HSE06 hybrid DFT run on 4H-silicon carbide, defect pair of a Sc atom occupying a Si lattice site and a Cl atom occupying a C lattice site, 4H polytype, charge +1, spin 1/2, on the quasi-cubic site of C and the quasi-cubic site of Si, about Cs symmetry, nucleus: Cl with 3 Si at 2.24 to 2.53 Å and 1 Sc at 2.49 Å, part of the defect, 2.53 Å from the atom with the most spin (remark: the sign means little, as η is near 1) finished: CQ(³⁵Cl) = 15.8 MHz, electric field gradient asymmetry parameter = 0.91
r²SCAN on HSE06 geometries run on alpha-alumina (space group R-3c), defect pair of a Zr atom occupying an Al lattice site and a Cl atom occupying an O lattice site, charge 0, spin 1, about C1 symmetry, nucleus: Cl with 3 Al at 2.11 to 2.26 Å and 1 Zr at 2.35 Å, part of the defect, 2.35 Å from the atom with the most spin (remark: the ground state is unsure) finished: CQ(³⁵Cl) = 16.3 MHz, ∫(ρ↑ − ρ↓) dV over the atom's Voronoi cell = 0.136 electrons
DD-PBE0 on HSE06 geometries run on monoclinic zirconia (space group P21/c), defect pair of an O self-interstitial and a Cl atom occupying an O lattice site, charge -2, spin 1/2, on the O site with 3 Zr at a mean 2.09 Å, about C1 symmetry, nucleus: Cl with 4 Zr at 2.46 to 2.79 Å and 6 O at 2.52 to 2.81 Å, part of the defect, 2.48 Å from the atom with the most spin finished: CQ(³⁵Cl) = 11.4 MHz, ∫(ρ↑ − ρ↓) dV over the atom's Voronoi cell = 0.015 electrons